Computed values

compound & system & method & remark & result \\
\hline
β-Si3N4(0001) substrate with reactive-site densities of 6.0 NH2/nm² and 6.0 NH/nm² & reaction Hf-N-H* + SiH2Cl2 → Hf-N-SiH2Cl* + HCl (next cycle's ligand exchange; following N-H* + HfCl4 → N-HfCl3* + HCl and then N-HfCl3* + NH3 → N-HfCl2(NH2)* + HCl and then N-HfCl2(NH2)* + NH3 → N-HfCl(NH2)2* + HCl and then N-HfCl(NH2)2* + NH3 → N-Hf(NH2)3* + HCl; the grafted Hf is bonded to one N and two NH2 of the surface), 1.50 nm² slab cell & ωB97M-V//r²SCAN+rVV10 & not checked against measurements; other bonds change too & E(separated products) − E(separated reactants) -0.26 eV; pre-desorption reaction energy, from separated reactants to adsorbed products -1.16 eV; product desorption energy 0.91 eV \\
elementary step cyclo[C(CH2CH3)(SiCl)CHCHCHCH]* → C5H4Et* + SiCl* on IrSi(011) (Si termination, cell axes b < a < c) & - & r²SCAN+rVV10//rev-vdW-DF2 & not checked against measurements & reaction energy E_rxn, non-interacting separate adsorbates 0.17 eV \\
surface reaction cyclo[CH2CH2CHCHCH](ads) → CpH(ads) + H(ads) on Al3Ta(110) with Al termination & - & rev-vdW-DF2 & not checked against measurements & reaction energy E_rxn, non-interacting separate adsorbates 0.81 eV \\
amorphous TiO2 with 4.1 OH per 100 Å² of surface & reaction [C2H5O]* + HfCl4 → Cl* + [C2H5O]HfCl3 at a full inhibitor layer of ethanol (bound by EtOH + OH* → C2H5O* + H2O; 4.1 per nm²), lateral cell area: 1.46 nm² & ωB97M-V//r²SCAN+rVV10 & not checked against measurements; one patch of a glass that a learned potential made & E(separated products) − E(separated reactants) -0.06 eV \\
SiH4* + I* → SiH3* + HI* on Cu(111) & - & RPBE//rev-vdW-DF2 & not checked against measurements & reaction energy E_rxn, non-interacting separate adsorbates 0.96 eV \\
CH3CH* dissociation to CH3* + CH* on Mo5Si3(110)-Si & - & RPBE//rev-vdW-DF2 & not checked against measurements & reaction energy E_rxn, non-interacting separate adsorbates 0.16 eV \\
surface step HCl(ads) → Cl(ads) + H(ads) on C54-phase TiSi2(111) with Si termination & - & RPBE//rev-vdW-DF2 & not checked against measurements & reaction energy E_rxn, non-interacting separate adsorbates -0.82 eV \\
COH* ⟶ CO* + H* at the Ni-terminated (100) facet of δ-phase Ni2Si (lattice constants b < a < c) & - & r²SCAN+rVV10//rev-vdW-DF2 & not checked against measurements & reaction energy E_rxn, non-interacting separate adsorbates -1.61 eV \\
otherwise clean Si(001)-2×1 & reaction BH2* → BH* + H* (decomposition of an adsorbed fragment; the group's H moves to a surface Si atom that is three or more bonds from its site, and its B atom bonds to a surface Ge atom that is bonded to its site) at the two atoms of one dimer (Ge-BH2 and Ge-H), 2.36 nm² cell & HSE06-D3(BJ)//r²SCAN+rVV10 & not checked against measurements; a state with two lone dangling bonds may have a lower, spin-polarized form; the surface rearranged as it relaxed & reaction energy 0.32 eV \\
hydroxylated (111) surface of bixbyite-type In2O3, bearing 3.4 bridging OH groups per square nanometre & reaction OH* + CF3COOH → O2CCF3* + H2O (surface group's replacement), 1.78 nm² slab cell & r²SCAN+rVV10 & not checked against measurements & E(separated products, best site found) − E(separated reactants) -1.20 eV \\
Ru(0001) + 8.9 F nm⁻² (terrace) & etch step *RuF4 + *F → RuF5(g) (the Ru is an adatom, and takes F from the terrace), lateral cell area of 1.01 nm² & rev-vdW-DF2//r²SCAN+rVV10 & not checked against measurements; its electronic state is in doubt & ΔEr to the lowest-energy adsorbed product found -0.23 eV \\
surface dissociation step SiHCl3* + * → SiCl3* + H* on Ni/Si-terminated NiSi(111) & - & rev-vdW-DF2 & not checked against measurements & reaction energy E_rxn, non-interacting separate adsorbates -1.32 eV \\
(0001)-oriented α-Al2O3 with a hydroxylated surface, 15.3 bridge-bonded OH per nm² & reaction O-H* + O-Hf(NEtMe)3* → (O)2Hf(NEtMe)2* + HNEtMe (later ligand exchange; following O-H* + Hf(NEtMe)4 → O-Hf(NEtMe)3* + HNEtMe; the grafted Hf is bonded to one O and two OH of the surface), 1.37 nm² slab cell & r²SCAN+rVV10 & not checked against measurements & reaction energy ΔEr to the isolated products 0.77 eV; reaction energy to the separated products at the best site found 0.18 eV; E_rxn, adsorbed final state, no desorption -0.25 eV; product desorption energy 1.02 eV \\
Si(100)-(2×1) surface with every surface dimer terminated by one Cl per atom & etch step (*Si)2(*SiCl)Si• + F2(g) → (*Si)2(*SiCl)SiF + F(g) (the dangling bond taking F from F2), lateral cell area of 1.18 nm² & HSE06-D3(BJ)//r²SCAN+rVV10 with a CCSD(T) cluster correction & not checked against measurements; its electronic state is in doubt; other bonds change too & energy of the adsorbed product state with respect to the separated reactants -7.56 eV; E_des of the gaseous product 3.34 eV \\
amorphous HfO2 with 6.7 OH per nm² & reaction O-H* + Ru(tmm)(CO)3 → O-Ru(CO)3(tmm·H)* (Ru(tmm)(CO)3 = tricarbonyl(trimethylenemethane)ruthenium) at a full inhibitor layer of butylphosphonic acid (bound by BuPO3H2 + OH* → PC4H10O3* + H2O; 3.3 per nm²), less one molecule per cell,, 1.19 nm² cell & rev-vdW-DF2//r²SCAN+rVV10 & not checked against measurements; a product has no bond to the surface, and might desorb; one patch of a glass that a learned potential made & reaction energy from the separated reactants to the adsorbed products -0.38 eV \\
CH3C(C)CCH2* → CH3CC* + CH2C* on Ru/Si-terminated RuSi(110) with the CsCl structure & - & r²SCAN+rVV10//rev-vdW-DF2 & not checked against measurements & reaction energy E_rxn, non-interacting separate adsorbates 0.47 eV \\